## NpPt (Cmcm, orthorhombic), (010) facet, 10.3 Å film
r2SCAN results
remark: doubtful: it includes the strain energy of another functional's geometry
surface energy per unit area: 0.8 J m-2

## KTlCl<sub>2</sub> (R3m, rhombohedral), (11-20) facet, 10.8 Å film
LDA results
remark: doubtful: it includes the strain energy of another functional's geometry
surface energy per unit area: 0.2 J m-2

## PdNi<sub>2</sub>Au<sub>3</sub>Sn<sub>6</sub> (P-3m1, trigonal), (10-10) facet, 3.6 Å film
PBEsol results
surface energy per unit area: 0.9 J m-2

## Y<sub>2</sub>C electride, (10-11) facet, 6.1 Å film
PBEsol results
surface energy per unit area: 1.3 J m-2

## Mg<sub>5</sub>Pt<sub>3</sub> (I4/mcm, tetragonal), (101) facet, 7.0 Å film
HISS results
remark: doubtful: it includes the strain energy of another functional's geometry
surface energy per unit area: 1.1 J m-2

## Ti<sub>4</sub>RuFe<sub>3</sub> (P4/mmm, tetragonal), (110) facet, 10.4 Å film
r2SCAN results
surface energy per unit area: 2.9 J m-2

## NiCu<sub>5</sub>Al<sub>4</sub> (Cm, monoclinic), (010) facet, 8.1 Å film
PBEsol results
surface energy per unit area: 1.6 J m-2

## ordered In<sub>0.5</sub>Ga<sub>0.5</sub>Bi (I-42d, tetragonal), (110) facet, 6.9 Å film
r2SCAN results
surface energy per unit area: 0.4 J m-2